Calculated properties

Crystal, Space group, Case, Functional, Remark, Result, measured
tetragonal Rb₁₀CuAuO₄Te₂, I4/mmm, -, SCAN, -, effective mass of electrons 1.03 m_0, -
triclinic Ta₈Ag₃Au, P1, -, PET-OMat-S (machine-learned potential), -, K_0 151 GPa, -
tetragonal Zn₂SnGeAs₄, I-4, "(100) face, 5.7 Å thin film", r2SCAN+D3(BJ), -, calculated minimum direct band gap 0.234 eV, -
tetragonal Sr₂RhCoSi₂, P-4m2, -, DFT-r2SCAN, -, ΔH_f -0.62 eV/atom, -
monoclinic CuNiO₂, C2/m, -, TASK, doubtful, calculated band-gap energy 0.22 eV, "CuNiO2 (phase not stated): band gap = 2.4 eV (sol-gel film, grain size 115 nm)"
monoclinic MgPb₆S₇, C2/m, "(001) face, 9.1 Å thin film", MS0, -, ionisation energy 4.72 eV, -
monoclinic Hg₆SSe₅, C2, "substitutional Sb impurity at the Se site (Sb_Se) (site 2 of 3), on 1 of 15 sublattice sites", r2SCAN+D3(BJ), -, substitutional energy 1.33 eV, -
In7GaAsSb7, P1, "neutral In vacancy (site 1 of 7), 48-atom cell, from the pure elements", BEEF-vdW, doubtful: it includes the strain energy of another functional's geometry, formation energy E_f 1.11 eV, -
monoclinic Al₅P₄As, Cm, -, DFT-PBEsol, -, calculated minimum direct band gap 1.679 eV, -
Zr₂GaC MAX phase, -, -, SevenNet-0 (machine-learned potential), -, volume per atom 17.4 Å^3/atom, -
monoclinic Ta₃Nb₂W₅, P2/m, -, MACE-MPA-0 (machine-learned potential), without LO-TO splitting, highest optical phonon frequency at Γ 232 cm⁻¹, -
Pb4SnSSe4, I4/m, "(100) surface, 14.3 Å film", N12-SX, -, EA 3.54 eV, -
full-Heusler ScAu₂Al, -, "(110) face, 11.5 Å thin film", vdW-DF-cx, doubtful: it includes the strain energy of another functional's geometry, surface energy γ 1.56 J/m^2, -
Ag₃ZnIn₈, -, "slab cut parallel to the (111) plane, around 11 angstroms thick, outermost indium swapped out for tin", SG4, -, work function 4.13 eV, -
Sc6As2S, C2/m, "(010) surface, 5.6 Å film", DFT-PBEsol, -, surface energy γ 1.51 J/m^2, -
Ni2AuIn2, P4/mbm, "Zn substituting for In, 1 in 12", DFT-r2SCAN, -, substitutional energy 0.32 eV, -
orthorhombic Sr₃Al₂Si₂, Immm, "(010) face, 4.8 Å thin film", HSEsol, doubtful: it includes the strain energy of another functional's geometry, surface energy γ 0.82 J/m^2, -
Cu4ZnHgSn2Se6Te2, Cm, -, SevenNet-0 (machine-learned potential), -, volume per atom 26.1 Å^3/atom, -
orthorhombic Ta₅GaB₂, Fmmm, "substitutional N impurity at the B site (N_B), on 1 of 8 sublattice sites", DFT-r2SCAN, -, DOS within ~0.4 eV of E_F 0.389 states/eV per atom, -
monoclinic Cu₂ZnGeSTe₃, Cm, "substitutional Hg impurity at the Zn site (Hg_Zn), on 1 of 4 sublattice sites", DFT-HSE06, -, DOS within ~0.4 eV of E_F 0.015 states/eV per atom, -
tetragonal Sc₅Pt₄Sn, P4/mmm, "(110) face, 9.2 Å thin film", DFT-PBEsol, -, work function 3.70 eV, -
tetragonal RuCuZn₂, P4/mmm, "neutral Ru vacancy (V_Ru), relative to the pure elements, supercell of 32 atoms", rMS-RPBEl, doubtful: it includes the strain energy of another functional's geometry, formation energy E_f 0.69 eV, -
tetragonal Ir₃ZnGa₂, P4/mmm, "(110) face, 6.4 Å thin film", DFT-HSE06, -, work function 4.97 eV, -
tetragonal Ti₃TaRu₂, P4/mmm, "neutral Ti vacancy (V_Ti) (8-fold site), relative to the pure elements, supercell of 24 atoms", r2SCAN+SOC, -, formation energy E_f 4.19 eV, -
SrMgPd, -, "slab cut parallel to the (100) plane, approximately 8 Å thick", DFT-PBEsol, -, work function 3.66 eV, -
orthorhombic Ni₃O₄, Cmmm, "neutral O vacancy (V_O) (5-fold site), 28-atom supercell", DFT-r2SCAN, doubtful, mean radial shift ⟨Δr⟩ of the defect's first neighbours (negative if inward) -0.035 Å; maximum atomic displacement in the host lattice 0.090 Å, -
rhombohedral Nb₃Ru₄Ga, R-3m, "neutral Nb on the Ga site (Nb_Ga), 32-atom supercell", DFT-r2SCAN, doubtful: the result may have an error that comes from the set-up or the analysis, mean radial shift ⟨Δr⟩ of the defect's first neighbours (negative if inward) 0.006 Å, -
monoclinic YNiF₅, C2/c, -, r2SCAN+rVV10, not the ground state, volume per atom 14.1 Å^3/atom, -
monoclinic RbAg₂PS₂Se₂, C2, "substitutional Pb impurity at the Ag site (Pb_Ag), on 1 of 8 sublattice sites", TPSSh, -, calculated widest DOS gap near the Fermi level E_F 0.950 eV; calculated gap between the highest occupied and lowest unoccupied levels 0.773 eV; net μ_spin per cell 1 Bohr magnetons; maximum site-projected spin moment 0.208 Bohr magnetons, -
Ag8Al, I4/mmm, "(100) surface, 4.3 Å film", DFT-PBEsol, doubtful, DOS within ~0.2 eV of E_F 0.252 states/eV per atom, -
hexagonal DyCuAl, P-62m, -, TM, -, DOS within ~0.2 eV of E_F 1.343 states/eV per atom; spin polarization near the Fermi level -55.69 %; maximum site-projected spin moment 4.660 Bohr magnetons, -
orthorhombic copper cadmium germanium selenide, -, "substitutional Br impurity at the Se site (Br_Se) (site 3 of 3), on 1 of 16 sublattice sites", DFT-r2SCAN, -, net μ_spin per cell 0.926 Bohr magnetons; maximum site-projected spin moment 0.181 Bohr magnetons, -